An O atom (neighbours Ga at 1.87 Å (which has 4 O), Zn at 1.98 Å (4 O), Zn at 2.07 Å (4 O), In at 2.20 Å (6 O)) in amorphous InGaZnO4 (cooled at 270 K/ps) (defect-free, quenched sample 1, 1 eV broadening, energy scale calibrated to ZnO's measured peak) was studied in r²SCAN with a full core hole (remark: such values missed their lab check; a learned potential made the glass), where its onset of the O K-edge absorption (where the cross-section reaches 0.25 Mb) equals 532.42 eV, its centroid of the O K-edge absorption (over 528 to 548 eV) equals 538.45 eV, its peak energy of the O K-edge absorption (1st of 2 peaks) equals 534.4 eV and its peak energy of the O K-edge absorption (2nd of 2 peaks) equals 538.2 eV.